First-principles data

AMSET in r2SCAN with spin-orbit coupling gives Ho2SeS2 (Immm, #71) a mobility of holes at 300 K by AMSET of 24 cm²/(V s), a peak power factor with holes at 300 K by AMSET of 18.0 μW/(cm K²) and a Seebeck coefficient with 10¹⁹ holes per cm³ at 300 K by AMSET of 326 μV/K. AMSET in r2SCAN with spin-orbit coupling gives In2GeSiO6 (P312) (temperature: 300, carriers: holes, doping: 19) a mobility of holes at 300 K by AMSET of 46 cm²/(V s), a Seebeck coefficient with 10¹⁹ holes per cm³ at 300 K by AMSET of 283 μV/K and a peak power factor with holes at 300 K by AMSET of 10.3 μW/(cm K²). AMSET in r2SCAN predicts that cubic rubidium magnesium hydride (temperature: 300, carriers: holes, doping: 19) has a mobility of holes at 300 K by AMSET of 368 cm²/(V s), a Seebeck coefficient with 10¹⁹ holes per cm³ at 300 K by AMSET of 364 μV/K and a peak power factor with holes at 300 K by AMSET of 26.2 μW/(cm K²). AMSET (r2SCAN's bands fitted to HSE06's, with spin-orbit coupling) predicts that K2Si4O9 (P63/m) (temperature: 300, bands: hse06, carriers: holes, doping: 19) has a mobility of holes at 300 K by AMSET of 3 cm²/(V s), a mobility of holes at 300 K by AMSET along the second-best axis of 2 cm²/(V s), a share of polar phonons in the pure crystal's scattering of holes at 300 K of 97 %, a rate at which polar phonons scatter holes in the pure crystal at 300 K of 195.7 per ps, a mobility with 10¹⁹ holes per cm³ at 300 K by AMSET of 3 cm²/(V s) and a conductivity with 10¹⁹ holes per cm³ at 300 K by AMSET of 5 S/cm.